[PBEsol] IrSn2 (Fm-3m), Zn(Sn), sublattice concentration 1/16: D(E) averaged from about 0.4 eV below to about 0.4 eV above EF = 0.459 states/eV per atom
[PBEsol] Mg2PtPd3 (Cmmm), neutral Pt(Mg), supercell of 36 atoms: D(E) averaged from about 0.4 eV below to about 0.4 eV above EF = 0.592 states/eV per atom
[PBEsol] Mg3Y3AgCuZn (P-6): D(E) averaged from about 0.4 eV below to about 0.4 eV above EF = 0.846 states/eV per atom
[r2SCAN] CuCoCr4S8 (F-43m), neutral Cu interstitial, 28-atom cell: D(E) averaged from about 0.4 eV below to about 0.4 eV above EF = 0.251 states/eV per atom, spin polarization around the Fermi energy = 68.67 %, total magnetic moment per cell = 29 μ_B, maximum site-projected spin moment = 2.915 μ_B
[HSE06+D3(BJ)] As3Se2 (R-3m), neutral Va(Se), supercell of 35 atoms: D(E) averaged from about 0.4 eV below to about 0.4 eV above EF = 0.297 states/eV per atom
[v2-sregTM] CaCr2B6 (Immm), neutral Va(B) (site 1 of 2), supercell of 27 atoms: D(E) averaged from about 0.4 eV below to about 0.4 eV above EF = 0.410 states/eV per atom
[HSE06] Zr8NO3 (C2/m): D(E) averaged from about 0.4 eV below to about 0.4 eV above EF = 0.271 states/eV per atom
[PBEsol+D3(BJ)] Ba4CuAu2 (C2/m): D(E) averaged from about 0.4 eV below to about 0.4 eV above EF = 0.782 states/eV per atom
[r2SCAN+rVV10] Ti12Al2SnPb (P3m1): D(E) averaged from about 0.4 eV below to about 0.4 eV above EF = 0.988 states/eV per atom
[OFR2] AlGaB4 (Immm): D(E) averaged from about 0.4 eV below to about 0.4 eV above EF = 0.133 states/eV per atom
[HSE06] Ti3Zn3N (Fd-3m), Zr(Ti), sublattice concentration 1/12: D(E) averaged from about 0.4 eV below to about 0.4 eV above EF = 0.511 states/eV per atom
[r2SCAN] SrZnIn3 (Fmm2): D(E) averaged from about 0.4 eV below to about 0.4 eV above EF = 0.280 states/eV per atom
[MS1] Ba2FeWO6 (Fm-3m), Ag(Fe), sublattice concentration 1/4: D(E) averaged from about 0.4 eV below to about 0.4 eV above EF = 0.196 states/eV per atom, spin polarization around the Fermi energy = -81.11 %, total magnetic moment per cell = 12.94 μ_B, maximum site-projected spin moment = 3.885 μ_B
[SOGGA] hexagonal Sb2Te (P-3m1), As(Sb) (site 1 of 3), sublattice concentration 1/24 (remark: doubtful): D(E) averaged from about 0.4 eV below to about 0.4 eV above EF = 0.168 states/eV per atom
[LDA] Ca2MgZn4Al3 (C222): D(E) averaged from about 0.4 eV below to about 0.4 eV above EF = 0.423 states/eV per atom
[PBEsol] Ru4Rh3Co5 (P3m1), Pt(Co) (site 5 of 5), doped with 20% platinum: D(E) averaged from about 0.4 eV below to about 0.4 eV above EF = 1.170 states/eV per atom, spin polarization around the Fermi energy = 0.68 %, total magnetic moment per cell = 5.838 μ_B, maximum site-projected spin moment = 1.740 μ_B
[PBEsol] A15 Nb3Pt (Pm-3n): D(E) averaged from about 0.4 eV below to about 0.4 eV above EF = 1.083 states/eV per atom
[PBEsol] Mg2ScCu9 (C2/m), neutral Cu(Mg), supercell of 36 atoms: D(E) averaged from about 0.4 eV below to about 0.4 eV above EF = 0.465 states/eV per atom
[vdW-DF2] Pd2AuZn (P4/mmm): D(E) averaged from about 0.4 eV below to about 0.4 eV above EF = 0.257 states/eV per atom
[OFR2] MgScTi4Co6 (I4/mmm): D(E) averaged from about 0.4 eV below to about 0.4 eV above EF = 0.479 states/eV per atom, spin polarization around the Fermi energy = 59.47 %, maximum site-projected spin moment = 0.972 μ_B
[r2SCAN] K2BaPtO4 (I-4m2), Sb substituting for Pt, 1 in 4: D(E) averaged from about 0.4 eV below to about 0.4 eV above EF = 0.708 states/eV per atom
[r2SCAN] La2GaAl5 (Amm2), Pb(Ga), sublattice concentration 1/4: D(E) averaged from about 0.4 eV below to about 0.4 eV above EF = 0.296 states/eV per atom
[HSE06] CeRu2P2 (I4/mmm): D(E) averaged from about 0.4 eV below to about 0.4 eV above EF = 0.382 states/eV per atom
[HSE06] Au4Ag7 (P-6m2), neutral Au(Ag) (11-fold site), supercell of 33 atoms: D(E) averaged from about 0.4 eV below to about 0.4 eV above EF = 0.236 states/eV per atom
[BLYP] Sr2LaCoMnO7 (I4mm), neutral Va(Sr) (9-fold site), supercell of 48 atoms: D(E) averaged from about 0.4 eV below to about 0.4 eV above EF = 0.392 states/eV per atom, maximum site-projected spin moment = 2.544 μ_B
[HSE06] Y3Zn9Al2 (C2/m), Ge(Al), sublattice concentration 1/4: D(E) averaged from about 0.4 eV below to about 0.4 eV above EF = 0.360 states/eV per atom
[HSEsol] Ag5RhCo6Al4 (Fmm2): D(E) averaged from about 0.4 eV below to about 0.4 eV above EF = 0.283 states/eV per atom, spin polarization around the Fermi energy = -4.90 %, maximum site-projected spin moment = 2.108 μ_B
[MS-PBEl] Ga2B5N6P (R3m), C(N) (site 1 of 6), doped with 16.7% carbon: D(E) averaged from about 0.4 eV below to about 0.4 eV above EF = 0.115 states/eV per atom
[WC] Ta4V5WC5 (P3m1), Zr(Ta) (site 2 of 4), doped with 8.33% zirconium: D(E) averaged from about 0.4 eV below to about 0.4 eV above EF = 0.503 states/eV per atom
[TM] TiNi3Ge2 (P6_3/mmc): D(E) averaged from about 0.4 eV below to about 0.4 eV above EF = 0.707 states/eV per atom
[PBEsol] Mg3Hf2 (R-3m): D(E) averaged from about 0.4 eV below to about 0.4 eV above EF = 0.654 states/eV per atom
[PBEsol] InGaSn2 (P4/mmm) (remark: doubtful: the k-mesh, or the interpolation on it, may be too coarse): D(E) averaged from about 0.4 eV below to about 0.4 eV above EF = 0.400 states/eV per atom